Computed values

* monoclinic ordered Sc₂Sn₀.₅Ge₀.₅Se (space group P2/m): DFT (LDA) (remark: doubtful: it includes the strain energy of another functional's geometry) E_mix (ref. Sc₂GeSe and Sc₂SnSe, both R3̄m) 19.89 meV per atom